At the rev-vdW-DF2 level, SiHCl2 adsorbed on Si-terminated CoSi2(111) precovered with 16.1 Si per nm² (1.12 nm² cell) shows a net charge of the adsorbed species by Bader analysis of -0.07 e, a work-function difference between the surface with and without the adsorbate of 0.03 eV and an ω_max of the adsorbate (harmonic) of 2158 cm⁻¹.
At the r2SCAN+rVV10 level, atomic O adsorbed on amorphous Si3N4 with 4.3 F and 4.3 NH per nm² (coverage 0.86 per nm²) (remark: one small patch, and a learned potential made the glass; the surface is metastable, as it has a lower form; a bond of the surface opens) shows a net charge of the adsorbed species by Bader partitioning of -1.69 e, an E_vac(after adsorption) − E_vac(before adsorption) of 0.20 eV and an absolute net spin population of the adsorbate from Hirshfeld analysis of 0.00 Bohr magnetons.
At the rev-vdW-DF2 level, PF2 adsorbed on Pt(111) shows a net charge of the adsorbed species by Bader analysis of 0.34 e, a work-function difference between the surface with and without the adsorbate, one adsorbate per 1.29 nm² of -0.04 eV and an ω_max of the adsorbate (harmonic) of 827 cm⁻¹.
At the rev-vdW-DF2 level, CH₃CH₂OH adsorbed on Mo(110) with an F precoverage of 10.7 nm⁻² (supercell area of 1.12 nm²) (remark: the layer has a lower arrangement that the search missed) shows a net charge of the adsorbed species by Bader analysis of 0.12 e, a work-function difference between the surface with and without the adsorbate of -0.73 eV and an ω_max of the adsorbate (harmonic) of 3229 cm⁻¹.
At the rev-vdW-DF2 level, CH₃CH₂CH₂ on Ru(0001) shows a net charge of the adsorbed species by Bader analysis of -0.23 e, a work-function difference between the surface with and without the adsorbate, one adsorbate per 1.02 nm² of -0.81 eV and an ω_max of the adsorbate (harmonic) of 3018 cm⁻¹.
According to rev-vdW-DF2, adsorbed Al(N(CH₃)₂)Br on Al₃Ti(110) with Al termination has a net charge of the adsorbed species by Bader analysis of -0.65 e, a work-function difference between the surface with and without the adsorbate, one adsorbate per 1.4 nm² of -0.11 eV and an ω_max of the adsorbate (harmonic) of 2982 cm⁻¹.
At the rev-vdW-DF2 level, the SiO adsorbate on a tetragonal MoSi₂(112) slab with Si termination and a pre-existing O adlayer of 14.5 atoms nm⁻² (supercell area of 1.24 nm²) (remark: the surface itself rearranges; the layer rearranges into a higher form than its reference, and a lower one may exist; the layer has a lower arrangement that the search missed; may include a further rebuilding of the surface) shows a net charge of the adsorbed species by Bader analysis of -0.89 e, a work-function difference between the surface with and without the adsorbate of -0.03 eV and an ω_max of the adsorbate (harmonic) of 765 cm⁻¹.
At the r2SCAN+rVV10 level, RuCp2 adsorbed on bare AlN(10-10) (adsorbed as the whole molecule, 1.08 per square nanometre) (remark: partly dissociated, with a bond stretched by over 18%) shows a net charge of the adsorbed species by Bader partitioning of -0.50 e and an E_vac(after adsorption) − E_vac(before adsorption) of -1.16 eV.
According to r2SCAN+rVV10, Ti(OMe)4 adsorbed on bare RuAl(110) (adsorbed as the whole molecule, 1.00 per square nanometre) has a net charge of the adsorbed species by Bader partitioning of -0.86 e and a ΔΦ_ads of -0.97 eV.
According to r2SCAN+rVV10, atomic O adsorbed on hydroxylated α-Al2O3(1-102), with 4.1 terminal OH and 4.1 bridging OH per nm² (coverage 0.82 per nm²) (remark: a bond of the surface opens) has a net charge of the adsorbed species by Bader partitioning of -0.74 e, an E_vac(after adsorption) − E_vac(before adsorption) of 0.19 eV and an absolute net spin population of the adsorbate from Hirshfeld analysis of 0.00 Bohr magnetons.
At the r2SCAN+rVV10 level, PhSH adsorbed on TiN(111), with a full layer of NH in the places of the next N (adsorbed as the whole molecule, 1.08 per square nanometre) (remark: an idealized termination) shows a net charge of the adsorbed species by Bader partitioning of -0.01 e and a ΔΦ_ads of 0.35 eV.
At the r2SCAN+rVV10 level, H2O adsorbed on bare monoclinic ZrO2(-111) (coverage 0.75 per nm², intact) (remark: at best metastable, as a reacted form is lower in r2SCAN+rVV10) shows a net charge of the adsorbed species by Bader partitioning of 0.00 e and an E_vac(after adsorption) − E_vac(before adsorption) of -0.18 eV.
At the rev-vdW-DF2 level, SiHF2 adsorbed on Co/Si-terminated CoSi(100) shows a net charge of the adsorbed species by Bader analysis of -0.05 e, a work-function difference between the surface with and without the adsorbate, one adsorbate per 1.17 nm² of 0.35 eV and an ω_max of the adsorbate (harmonic) of 1699 cm⁻¹.
According to r2SCAN+rVV10, CO adsorbed on the α-quartz SiO₂ (0001) surface (9.7 geminal silanols nm⁻²) (adsorbed as the whole molecule, 0.70 per square nanometre) has a net charge of the adsorbed species by Bader partitioning of 0.01 e and an E_vac(after adsorption) − E_vac(before adsorption) of -0.03 eV.
At the r2SCAN+rVV10 level, CO* on bixbyite Y₂O₃(111) fluorinated with 3.1 bridging F per nm² (adsorbed as the whole molecule, 0.52 per square nanometre) shows a net charge of the adsorbed species by Bader partitioning of -0.01 e and an E_vac(after adsorption) − E_vac(before adsorption) of -0.03 eV.
At the rev-vdW-DF2 level, CH₃CH₂CH₂CH on Ir(111) shows a net charge of the adsorbed species by Bader analysis of -0.11 e, a work-function difference between the surface with and without the adsorbate, one adsorbate per 1.03 nm² of -0.73 eV and an ω_max of the adsorbate (harmonic) of 3013 cm⁻¹.
At the r2SCAN+rVV10 level, SiH₃Cl on unpassivated, bare W(110) (adsorbed as the whole molecule, 0.88 per square nanometre) (remark: at best metastable, as a reacted form is lower in r2SCAN+rVV10) shows a net charge of the adsorbed species by Bader partitioning of -0.77 e and a ΔΦ_ads of 0.01 eV.
According to r2SCAN+rVV10, atomic Cl adsorbed on graphite(0001) (surface concentration 0.77E14 cm-2) has a net charge of the adsorbed species by Bader partitioning of -0.50 e, a ΔΦ_ads of 1.75 eV and an absolute net spin population of the adsorbate from Hirshfeld analysis of 0.42 Bohr magnetons.
According to r2SCAN+rVV10, an atom of nitrogen adsorbed on OH- and H-functionalized Si(100)-2×1 (one of each on every dimer, OH groups aligned on the same side of the row) (surface concentration 0.85E14 cm-2) (remark: the gap nearly closes, so it's sensitive to the cell and method; a bond of the surface opens) has a net charge of the adsorbed species by Bader partitioning of -2.03 e, an E_vac(after adsorption) − E_vac(before adsorption) of 0.21 eV and an absolute net spin population of the adsorbate from Hirshfeld analysis of 0.32 Bohr magnetons.
At the r2SCAN+rVV10 level, adsorbed NH₃ on clean IrO₂(110) (adsorbed as the whole molecule, 0.83 per square nanometre) (remark: the thin slab distorts) shows a net charge of the adsorbed species by Bader partitioning of 0.27 e and a ΔΦ_ads of -0.78 eV.
At the rev-vdW-DF2 level, CHOH adsorbed on the Rh(111) surface precovered with 6.0 × 10^14 CO/cm² (supercell area of 1.01 nm²) shows a net charge of the adsorbed species by Bader analysis of -0.03 e, a work-function difference between the surface with and without the adsorbate of -0.47 eV and an ω_max of the adsorbate (harmonic) of 3464 cm⁻¹.
At the r2SCAN+rVV10 level, MoCl₅ on the hydroxylated (1̄11) facet of monoclinic-phase HfO₂ bearing both terminal (2.3 nm⁻²) and bridging (2.3 nm⁻²) OH (adsorbed as the whole molecule, 0.76 per square nanometre) (remark: partly dissociated, with a bond stretched by over 18%; a bond of the surface opens) shows a net charge of the adsorbed species by Bader partitioning of -0.56 e, an E_vac(after adsorption) − E_vac(before adsorption) of 0.92 eV and an absolute net spin population of the adsorbate from Hirshfeld analysis of 1.04 Bohr magnetons.
At the r2SCAN+rVV10 level, O₂ on unpassivated, bare Cu(100) (adsorbed as the whole molecule, 0.99 per square nanometre) shows a net charge of the adsorbed species by Bader partitioning of -1.16 e, a ΔΦ_ads of 0.38 eV and an absolute net spin population of the adsorbate from Hirshfeld analysis of 0.00 Bohr magnetons.
At the rev-vdW-DF2 level, Zr(CH2)(CH3)Cp2 adsorbed on Si-terminated ZrSi2(021) (axes c < a < b) shows a net charge of the adsorbed species by Bader analysis of -0.68 e, a work-function difference between the surface with and without the adsorbate, one adsorbate per 1.53 nm² of -0.97 eV and an ω_max of the adsorbate (harmonic) of 3158 cm⁻¹.